Within HSE06 hybrid DFT, Ca on Al's site next to Hf on Al's site in wurtzite AlN (P63mc) (charge -1, spin 1/2, about C1 symmetry, nucleus: Al with 4 N at 1.89 to 1.92 Å, 2.99 Å from the atom with the most spin) is found to have an e²qQ/h of ²⁷Al of -1.84 MHz, a ηQ of 0.71, a site spin magnetisation (Voronoi-cell integration) of 0.111 electrons, a local s-channel spin population (PAW-sphere projection) of 0.002 electrons, a Np↑ − Np↓ in the atom's PAW sphere of 0.013 electrons and a d-orbital spin population in the atom's PAW sphere of 0.011 electrons. The reaction SiH3Cl(g) → SiH3* + Cl* (dissociative adsorption) at two neighbouring atoms of a step's edge (bare C and bare C) on otherwise H-terminated 4H-SiC(0001) with bilayer steps (2.62 nm² simulation cell) was studied in rev-vdW-DF2//r²SCAN+rVV10 (remark: not checked against measurements), where its adsorption energy of the reactant before it reacts (negative values mean binding) equals -0.26 eV and its ΔE_rxn from the separated reactants to the product equals -2.03 eV. Within r²SCAN+rVV10, one Pt ad-atom on Pt(111) covered by 1.0 ML of pseudomorphic Cu (remark: the added element's arrangement is assumed) is found to have a shortest adatom–Cu bond length at the saddle point of the hop with the lowest activation energy of 2.39 Å, a height above the topmost atom of the clean surface at the saddle point of the lowest-barrier hop of 1.57 Å, a Bader charge in the transition state (TS) of the easiest hop of -0.53 e and an abs(ms) of the adatom from Hirshfeld partitioning, saddle point of the lowest-barrier hop of 0.01 μ_B. The band of the umbrella of CH3 bonded to C (one mode per cell) at the reacting site after the step O-MoCl4* + AlEt3 → O-MoEtCl3* + AlEt2Cl (earlier: MoCl5 binds at O-H and loses Cl as HCl) on low-cristobalite SiO2(101) (single-silanol coverage: 4.9 nm⁻²) (slab model with a cell area of 1.6 nm²) was studied in r²SCAN+rVV10 (remark: not checked against measurements; the product may have lower forms), where its IR intensity per cell with the field normal to the surface equals 4.5 km/mol. A Fe–Zn defect pair (Fe_Ga–Zn_Ga) in beta-Ga2O3 (C2/m, monoclinic) (most favourable atomic arrangement for each defect charge) was studied in HSE06 hybrid DFT (remark: not checked against measurements), where its relaxation volume ΔV_rel of the 0 charge state equals 1.5 Å³. Within r2SCAN meta-GGA, interstitial H paired with Si substituting for Mo in cubic Mo (Im-3m, cubic) (108-site cell, d_pair = 4.75 Å, 1 host neighbor in common, CN(H–Mo) = 4) is found to have a closest H-Mo contact of 1.83 Å. Within r²SCAN+rVV10, the reaction N-H* + Ga(NMe2)3 → N-Ga(NMe2)2* + HNMe2 (first ligand exchange) on GaN(10-10) with full NH2 coverage of the surface Ga sites and full H coverage of the surface N sites (one per site) (0.99 nm² simulation cell) (remark: not checked against measurements) is found to have an adsorption energy of the reactant before it reacts (negative values mean binding) of -1.37 eV, an energy of the separated products relative to the separated reactants of 0.52 eV, a reaction energy at the most stable site found, from separated reactants to separated products of -1.23 eV, a reaction energy excluding product desorption (separated reactants to adsorbed products) of -0.84 eV and an energy required to desorb the gaseous product of 1.36 eV. A substitutional Co impurity at the In site (Co_In) in cubic ordered In0.25Al0.75P (P-43m, cubic) (ordered alloy) was studied in r²SCAN with HSE06 band edges (remark: such peaks were too low in GaN; this method missed its lab check on levels), where its peak photon energy emitted if electron capture by the 0 charge state is radiative equals 1.49 eV. An oxygen divacancy (Va_O–Va_O) in monoclinic HfO2 (P2_1/c, monoclinic) (on O bonded to 4 Hf at 2.20 Å on average and O bonded to 3 Hf at 2.08 Å on average, magnetization 1 μB per cell at charge +1 and 0 μB per cell at charge 0) was studied in r2SCAN meta-GGA (remark: such barriers missed their lab check, and real ones can be far lower), where its ΔEb for electron capture, q = +1 (classical, from potential energy curves along the configuration coordinate) equals 0.09 eV and its Marcus electron-capture barrier, q = +1 equals 0.07 eV. An O–O defect pair (O_i–O_i) in bixbyite In2O3 (Ia-3, cubic) (charge -2, C1 symmetry, atom: the defect's O nearest to O, with 1 O and 2 In as neighbours) was studied in r2SCAN meta-GGA, where its single-atom spring constant k_max along the stiffest direction with all other atoms clamped equals 26.9 eV/Å², its middle eigenvalue of the on-site force-constant matrix with all other atoms held fixed equals 15.4 eV/Å² and its on-site IFC (softest axis, other atoms fixed) equals 2.55 eV/Å². The reaction Al* + 3 F* + NMe3(g) → Al vacancy + AlF3(NMe3)(g) at a top Al atom (originally bonded to 5 F) on α-AlF3(01-12) at the pentacoordinated surface site (in-plane supercell area: 1.92 nm2) was studied in rev-vdW-DF2//r²SCAN+rVV10 (remark: not checked against measurements), where its net reaction energy per atom removed equals 2.86 eV. Within LDA on r²SCAN+rVV10 geometries, the 7-cation-layer free-standing (0001) slab of hexagonal wurtzite AlN (P63mc) (2×2 surface cell, positive face with 3 OH⁻ added, negative face with 3 H⁺ added, 1 In replacing Al per 33 Å² cell, located in the positive face's outermost cation layer) (remark: not checked against measurements) is found to have a solution energy (taking up wurtzite InN and giving off wurtzite AlN) of -0.449 eV per In. the reaction Co(CO)3(NO)(g) + 2 SiH4(g) → CoSi2(s) + 3 CO(g) + 3 H2(g) + 1/2 N2(g) + H2O(g) was studied in ωB97M-V with measured sublimation enthalpies and rev-vdW-DF2's formation energy of the solid (remark: this method missed its lab check), where its ΔH_298K for the reaction equals -4.65 eV. Within HSE06 hybrid DFT, a N–vacancy defect pair (N_O–Va_Al) in theta-Al2O3 (charge -1, spin 1/2, on the Al site with 4 O at a mean 1.77 Å and the O site with 3 Al at a mean 1.79 Å, about C1 symmetry, nucleus: Al with 5 O at 1.82 to 1.97 Å and 1 N at 2.02 Å, part of the defect, 2.02 Å from the atom with the most spin) (remark: this charge is never the stable one; the isotropic part lacks core polarization) is found to have a smallest-magnitude principal value of the ²⁷Al hyperfine tensor of -9.40 MHz, an intermediate-magnitude principal component of A(²⁷Al) of -13.2 MHz and a principal ²⁷Al hyperfine coupling of largest magnitude of -13.7 MHz. A substitutional Bi impurity at the W site (Bi_W) in monoclinic WO3 (P2_1/c, monoclinic) (chemical potentials referenced to the elemental phases) was studied in rev-vdW-DF2 with HSE06 band edges (remark: not checked against measurements), where its defect formation energy E^f for a mid-gap Fermi level equals 7.64 eV and its thermodynamically stable charge state at EF = E_VBM + Eg/2 equals -1 e. La-doped, O-deficient tetragonal HfO2 (P42/nmc) with La on 6.25% of cation sites and compensating vacancies on 1.56% of O sites (in-plane cell vectors of the polar phase's (111) plane scaled by -3% biaxial strain, own orientation of lowest energy, one special quasi-random Hf30La2O63 cell) was studied in DFT-LDA (remark: the same calculation in r2SCAN+rVV10 missed its lab check; the tetragonal cell is distorted, and is tetragonal only on average), where its ΔE relative to the polar Pca2_1 film equals -22.5 meV per formula unit. the gas-phase reaction of CuI with SiCl3 to give atomic copper and SiCl3I was studied in ωB97M-V//ωB97X-D3(BJ) (remark: this method missed its lab check on transition metals' reaction enthalpies), where its H(products) − H(reactants) at 298 K equals -30.5 kJ/mol, its Gibbs free energy change for the reaction at 100 °C and 1 bar equals -12.8 kJ/mol, its Gibbs free energy change for the reaction at 200 °C and 1 bar equals -8.0 kJ/mol, its Gibbs free energy change for the reaction at 300 °C and 1 bar equals -3.3 kJ/mol and its Gibbs free energy change for the reaction at 400 °C and 1 bar equals 1.3 kJ/mol. Within r²SCAN-D4/SMD//B3LYP-D4 with no outer waters, the aqueous conversion of [Y(C2O4)(OH)(H2O)5] (dodecahedral, singlet, ligand bound by 2 carboxyl O) to [Y(C2O4)(OH)(H2O)3] (trigonal prismatic, singlet, ligand bound by 2 carboxyl O) (balanced by liquid water; ligand, in any protonation state: oxalate) (remark: not checked against measurements) is found to have a Gibbs energy change under standard-state conditions at 25 °C of 10.2 kJ/mol. Within rev-vdW-DF2, the band of the rock of CH3 bonded to N (the 2nd highest in wavenumber of 4 such; one mode per cell) at the reacting site after the step Hf(NMe2)4 → Hf(NMe2)3* + NMe2* on clean (111) surface of iridium (slab model with a cell area of 1.0 nm²) (remark: not checked against measurements; the product may have lower forms) is found to have an IR intensity per cell with the field normal to the surface of 0.4 km/mol. Within TASK, near-interface Ga vacancy in a pseudomorphic Al0.25Ga0.75N/GaN(0001) heterostructure (depth 6.2 Å in GaN, interface 1 = Ga-polar (0001) GaN meeting Al0.25Ga0.75N, 4 N nearest neighbours) (remark: one site in one model; one charge is only metastable; the defect moves or rebonds away from this site; the same calculation in HSE06 missed its lab check) is found to have a (+4/+3) charge transition level above the VBM of GaN of -0.24 eV. Within r²SCAN+rVV10, the etch step (*Ge)(*Si)(*SiH)GeH + HCl(g) → (*Si)(*SiH)GeHCl + *GeH (HCl breaking the Ge-Ge back bond) on (2×1)-reconstructed Si0.5Ge0.5(100) surface with each dimer atom terminated by one hydrogen atom (at the Ge initially bonded to H (1.54 Å), Si (2.40 Å), Si (2.46 Å) and Ge (2.44 Å), breaking its 2.44 Å bond, 1.22 nm² cell) (remark: its k-points omit Γ, so the gap may be too wide; one random arrangement of the alloy) is found to have a highest occupied level of the slab relative to the vacuum level before reaction of -5.06 eV, a vacuum-referenced lowest unoccupied eigenvalue of the slab prior to the step of -3.38 eV, a slab HOMO energy vs. vacuum after reaction, with any gas-phase product removed of -5.39 eV and a position of the slab's lowest empty electronic level after the step and loss of any gaseous product (vacuum level set to zero) of -3.62 eV. Within HSE06 hybrid DFT, extra H atom at an interstitial site near the amorphous La2O3/amorphous HfO2 interface (host a-HfO2, depth from interface 1: 2.6 Å, bonded neighbors: 1 O at q = +1, 1 Hf and 2 La at q = -1) (remark: one site in one model; not converged with the cell's size; its depth differs with its charge; this method missed its lab check) is found to have an ε(+1/-1) − E_VBM, a-La2O3 of 2.88 eV, a trap level (+1/-1) below EC of a-La2O3 of 1.85 eV, an ε(+1/-1) − E_VBM, a-HfO2 of 3.55 eV and a trap level (+1/-1) below EC of a-HfO2 of 2.00 eV. A Ga atom (bonded to 3 N at 1.90 to 1.91 Å and 1 S at 2.25 Å; bonded to the added S; 1.5 Å into the GaN from the interface at the N face (000-1) of GaN) at an N dangling bond (backed by three Ga) with S in place of the N (charge 0; 0.4 Å into the GaN from the interface at the N face (000-1) of GaN) in a stack of SiO2 on the polar faces of GaN was studied in HSE06 ΔSCF (remark: atoms' shifts narrowly missed their lab check; one small model of the interface), where its XPS binding-energy shift of Ga 2p from the same atom's defect-free value equals 0.04 eV. Ag solute at the (10-13)[1-210] STGB in hcp Ru (replacing Ru, 2.25 solute atoms per nm²) was studied in LAK + Landauer transport (remark: the same calculation in r2SCAN missed its lab check on pure metals' clean boundaries; may not be converged), where its excess specific resistance relative to the clean boundary equals 0.142 fΩ m², its specific resistance (resistance × area) equals 0.461 fΩ m², its ⟨R⟩, average electron reflection probability equals 44.9 % and its Landauer conductance per unit area equals 0.9734 ×10¹⁵ S/m². Within optB88-vdW on rev-vdW-DF2 geometries, an ordered monolayer of the alkyne C6H10 (R-C≡CH → RCC* + ½ H2, R = butyl) on (111) face of bare silver (coverage 3.97 molecules nm⁻², 2 per surface cell) (remark: not checked against measurements) is found to have an energy of reaction per attached molecule starting from the unfunctionalised substrate and the gas (negative if downhill) of -0.48 eV. Within r2SCAN meta-GGA, a free-standing 0.62 nm thick (110) film of OsSi (Pm-3m) (3 atomic layers, 300 K, current along [1-10]) (remark: not checked against measurements) is found to have a ballistic conductance per unit width at E − EF = -0.2 eV of 6.73 G₀/nm, a ballistic conductance per unit width at E − EF = -0.1 eV of 6.67 G₀/nm, a ballistic conductance per unit width at E − EF = +0.1 eV of 6.15 G₀/nm and a ballistic conductance per unit width at E − EF = +0.2 eV of 5.96 G₀/nm. Within RPBE//rev-vdW-DF2, TiCpCl3 adsorbed on Si-terminated C54-TiSi2(111) precovered with 3.7 N(CH3)2 per nm² (periodic surface cell of 1.36 square nanometres) (remark: the same calculation in rev-vdW-DF2 missed its lab check on clean surfaces) is found to have a binding energy to the surface (negative if bound) of 0.15 eV and a weakening of adsorption relative to the clean surface (positive if weaker) of -0.21 eV. one Kr atom on free-standing monolayer h-BN with a 13-atom hole (the three rings about one B) whose 9 rim atoms each carry one H was studied in RPBE-D3(0) on r²SCAN+rVV10 geometries (remark: r2SCAN+rVV10 missed its lab check on the few such cases measured), where its physisorption binding energy Eb (negative for a bound state) equals -0.161 eV. A substitutional Mo impurity at the Sn site (Mo_Sn) in rutile SnO2 (P4_2/mnm, tetragonal) (charge 0, spin 1, about C2h symmetry, nucleus: O with 1 Mo at 2.03 Å and 2 Sn at 2.07 to 2.08 Å, 2.03 Å from the atom with the most spin, mean of 2 alike) was studied in DD-PBE0 on HSE06 geometries, where its a_iso(¹⁷O) equals 1.95 MHz, its anisotropic ¹⁷O hyperfine coupling constant b (A∥ = a + 2b) equals 1.20 MHz, its CQ(¹⁷O) equals 4.88 MHz and its site spin magnetisation (Voronoi-cell integration) equals 0.047 electrons. Within r²SCAN+rVV10, polar orthorhombic (Pca21) HfO2 with Y on 6.25% of the cation sites and compensating vacancies on 1.56% of the O sites ((111) film at -3% biaxial strain, one quasi-random Hf30Y2O63 cell, uniform polarization reversal through the tetragonal structure) is found to have a transition-state cell volume normalised by the number of cation sites of 32.86 Å³ and a calculated E_gap (at the transition state) of 4.2 eV. An O atom (bonded to 2 Ga and 1 Zn; 2.69 Å from the defect) at interstitial H (charge -1; as a hydroxyl; nearest metals Ga at 2.5 Å, Zn at 2.5 Å, Zn at 2.5 Å, Ga at 3.0 Å and Ga at 3.0 Å) in amorphous Ga-Zn oxide (Ga:Zn = 2:1) was studied in r2SCAN meta-GGA (remark: not checked against measurements; a learned potential made the glass; metals trap two of the electrons; includes a lasting rearrangement of the glass; without the cell's charged background, about 0.2 eV higher per unit of positive charge; with the core hole its sign may differ), where its initial-state O 1s binding energy relative to the average for oxygen in the defect-free film equals 0.08 eV and its initial-state O 1s core-level shift (CLS) from the same atom's binding energy in the pristine structure equals -0.03 eV. Within HSE06 hybrid DFT, a F–H defect pair (F_O–H_i) in ordered Hf0.5Zr0.5O2 (Pc, monoclinic) (O position, neighbour shell 1 Hf + 2 Zr averaging 2.11 Å, spin moment 0 μB at q = 0, 1 μB at q = -1) (remark: one charge is never the lowest (negative U)) is found to have a total mass-weighted distortion ΔQ (0/-1) of 3.16 amu^½ Å and a maximum displacement of any atom between the q = 0 and q = -1 geometries of 0.28 Å.